Computed values

At the DFT (PBEsol) level, Lu2Mn3Fe (R-3m) shows a formation energy of -0.05 eV per atom.
According to r2SCAN meta-GGA, ZnGa2SiN4 (I-42m) has a density of 5.562 g/cm³, a mean distance to the nearest neighbour of 1.835 Å, a lattice constant a of 4.473 Å, a lattice constant c of 8.623 Å and a mean distance from the Si site to its 4 nearest neighbours of 1.751 Å.